When defect pyrochlore TlTaO3 is calculated with DFT (PBEsol), the cell volume per atom is 15.1 Å3/atom. We ran DFT (r2SCAN) on GaAlN2 [Cm] and found that its shortest Al–neighbor distance in the first coordination shell is 1.886 angstrom and its distance from Al to its farthest first-shell neighbor is 1.910 angstrom. We ran HISS on YRuPO [#129] and found that its theoretical electronic band gap is 0.00 eV. When CaMg5As4 [P-3m1] is calculated with DFT (PBEsol), the bulk modulus is 55 GPa. When CoPd7 [#225] (in the CoFe7 lattice) is calculated with DFT-LDA, the D(E) averaged from about 0.2 eV below to about 0.2 eV above EF is 1.464 states/eV per atom, the spin polarization ratio near the Fermi energy is -34.33 % and the largest on-site spin moment is 1.855 μ_B. When LaNiAs2 [#129] (+1% isotropic strain within the (001) plane) is calculated with hybrid DFT (HSE06), the D(E) averaged from about 0.2 eV below to about 0.2 eV above EF is 0.384 states/eV per atom, the E(ε) − E(0) is 1.924 meV/atom and the mean in-plane stress σ∥ (positive = tensile) is 1.580 GPa. We ran DFT-LDA on Sc2Ge2O7 (scandium pyrogermanate) [#12] (at a pressure of 9 GPa) (remark: doubtful) and found that its hole eff. mass (directional harmonic avg.) is 1.549 m_e. When AlN [F-43m] is calculated with DD-PBE0, the theoretical electronic band gap is 5.02 eV. When AlN (F-43m) is measured, the band gap is 5.34 eV (zinc blende, indirect). When SrTiNiAs2 [#119] (in the SrVNiAs2 lattice) is calculated with DFT (PBEsol), the mean nearest-neighbor separation is 2.595 angstrom and the mean bond length between the Ti site and its 4 nearest neighbours is 2.438 angstrom. We ran MACE-MPA-0 (machine-learned potential) on Pt3RhCo6 [#156] and found that its lowest zone-centre optic mode frequency (negative when imaginary) is 32.69 1/cm. We ran DFT (PBEsol) on ZrTa3Pt2Ge4 [P1] (P1 order with 50% unlike pairs) and found that its E_form is -0.47 eV/atom. We ran SCAN+rVV10 on K6AsBi [#187] (+1% equibiaxial strain in (10-10), other strain components zero) and found that its theoretical electronic band gap is 0.33 eV. We ran DFT (r2SCAN) on ordered ZnS0.6Se0.4 [#160] (under uniaxial strain of -0.75% in the [0001] direction) and found that its lattice constant a is 3.892 angstrom, its unit-cell edge length c is 47.36 angstrom, its calculated density is 4.659 g/cc, its mean nearest-neighbor separation is 2.357 angstrom, its shortest Se–neighbor distance in the first coordination shell is 2.412 angstrom and its distance from Se to its farthest first-shell neighbor is 2.450 angstrom. When Heusler Co2MnGa [#225] (+2.4% isotropic strain within the (001) plane) is calculated with DFT (PBEsol), the D(E) averaged from about 0.2 eV below to about 0.2 eV above EF is 0.635 states/eV per atom, the average Fermi velocity is 1.837 10⁵ m/s, the spin polarization ratio near the Fermi energy is 65.53 %, the largest on-site spin moment is 2.649 μ_B, the E(ε) − E(0) is 8.909 meV/atom and the mean in-plane stress σ∥ (positive = tensile) is 5.605 GPa. As measured, unstrained Co2MnGa (L21, Fm-3m) has an ordered moment of 3 μB (for Mn). When SeO2 (selenium dioxide) [#135] (under uniaxial strain of -1.2% in the [100] direction) is calculated with HSE06+D3(BJ), the onset energy of strong light absorption (abs. coeff. 10/μm) is 5.438 eV, the R(589 nm) is 11.37 %, the RI at 589 nm is 2.018, the 589 nm extinction coefficient is 0.000, the RI at 193 nm is 2.773 and the 193 nm extinction coefficient is 1.176. As measured, unstrained SeO2 (P42/mbc) has a refractive index of 1.76 (at 589 nm). When MgHg2Te3 [P-3m1] is calculated with DFT (PBEsol), the D(E) averaged from about 0.2 eV below to about 0.2 eV above EF is 0.516 states/eV per atom. We ran DFT (PBEsol) on Co3Ir [#156] and found that its D(E) averaged from about 0.4 eV below to about 0.4 eV above EF is 1.177 states/eV per atom, its spin polarization ratio near the Fermi energy is -17.92 % and its largest on-site spin moment is 1.652 μ_B. We ran r²SCAN+rVV10 on V4Mn [#87] and found that its D(E) averaged from about 0.2 eV below to about 0.2 eV above EF is 1.043 states/eV per atom. We ran DFT (r2SCAN) on LaAu2GeSb [#129] (in the LaPd2GeSb lattice) and found that its D(E) averaged from about 0.2 eV below to about 0.2 eV above EF is 0.258 states/eV per atom. When Na2HCl [P4/mmm] is calculated with hybrid DFT (HSE06), the onset energy of strong light absorption (abs. coeff. 10/μm) is 5.306 eV, the R(589 nm) is 5.546 %, the RI at 589 nm is 1.616, the 589 nm extinction coefficient is 0.000, the RI at 193 nm is 1.907 and the 193 nm extinction coefficient is 0.904. When Sr2CaBr6 [#12] (uniaxially strained by +1.5% along [001], zero transverse strain) is calculated with r²SCAN0, the theoretical minimum vertical band gap is 6.497 eV. We ran DFT (PBEsol) on CaFe7O12 [#204] (remark: not the ground state) and found that its lattice constant a is 7.102 angstrom and its average distance from the Fe site to its first coordination shell is 1.881 angstrom. We ran DFT (PBEsol) on Pb4SnSe3Te2 [#160] and found that its E_form is -0.44 eV/atom. We ran GFN1-xTB (tight binding) on Pb3MgSe4 [R-3m] and found that its bulk modulus is 81 GPa. When Hf2Zr2NbS10 [#156] (at a pressure of 2 GPa) is calculated with r²SCAN+D3(BJ), the cell volume per atom is 20.8 Å3/atom. We ran DFT (r2SCAN) on CsBiSSe [#160] (+1.6% equibiaxial strain in (0001), other strain components zero) and found that its effective mass of electrons is 0.23 m_e. We ran MACE-MPA-0 (machine-learned potential) on TaNb3Mo3Al [#146] (remark: without LO-TO splitting) and found that its highest-frequency Γ mode without LO–TO splitting is 264 1/cm. We ran DFT (PBEsol) on Hf2Mn3Fe [#166] (+2.25% isotropic strain within the (10-10) plane) and found that its unit-cell edge length c is 12.40 angstrom, its calculated density is 11.48 g/cc, its mean nearest-neighbor separation is 2.530 angstrom, its shortest Hf–neighbor distance in the first coordination shell is 2.764 angstrom, its distance from Hf to its farthest first-shell neighbor is 3.052 angstrom and its out-of-plane strain ε⊥ for the (10-10) orientation is -2.385 %. When C9H8BrNO [P-1] (at 6 GPa) is calculated with r²SCAN0, the theoretical minimum vertical band gap is 4.738 eV. When PtAu2Ni4 [#65] is calculated with MACE-MPA-0 (machine-learned potential) (remark: without LO-TO splitting), the highest-frequency Γ mode without LO–TO splitting is 227 1/cm. We ran DFT (r2SCAN) on PdAg [Pmmn] (remark: doubtful: the average over energy may be far from the value at the Fermi level itself, and can even change the other way) and found that its D(E) averaged from about 0.2 eV below to about 0.2 eV above EF is 0.494 states/eV per atom. We ran PBEsol+SOC on Sc3CoPt2 [#123] (at a pressure of 12 GPa) (remark: doubtful) and found that its net magnetic moment μ is 0.04 Bohr magnetons per atom.